[transition-state theory on ωB97M-V//r²SCAN+rVV10] amorphous HfO2 with 6.7 OH per nm², reaction O-H* + Hf(OiPr)4 → O-Hf(OiPr)3* + iPrOH (Hf(OiPr)4 = tetraisopropoxohafnium), 2.39 nm² cell, gas at 10 Pa (remark: r2SCAN+rVV10 missed its lab check on sticking probabilities; one patch of a glass that a learned potential made): log10 of the net rate per site in s⁻¹, ignoring competing reactions (150 °C) = -1.2, log10 of the net rate per site in s⁻¹, ignoring competing reactions (250 °C) = 2.3, log10 of the net rate per site in s⁻¹, ignoring competing reactions (350 °C) = 3.9, log10 of the net rate per site in s⁻¹, ignoring competing reactions (450 °C) = 4.0
[transition-state theory on ωB97M-V//r²SCAN+rVV10] amorphous SiO₂ with 4.1×10¹⁴ OH/cm², reaction AlH3(NMe3) → AlH3* + NMe3 (AlH3(NMe3) = trihydrido(trimethylamine)aluminium) at a full inhibitor layer of (dimethylamino)trimethylsilane (bound by SiMe3(NMe2) + H* → SiC3H9* + C2H7N; 2.8 per nm²), 1.45 nm² cell, gas at 10 Pa (remark: not checked against measurements; from a constrained structure, not a true saddle; one patch of a glass that a learned potential made; the products lie above the transition state; the slab has a lower form; with estimated vibrations): log10 of the net rate per site in s⁻¹, ignoring competing reactions (150 °C) = -2.5, log10 of the net rate per site in s⁻¹, ignoring competing reactions (250 °C) = -1.3, log10 of the net rate per site in s⁻¹, ignoring competing reactions (350 °C) = -0.6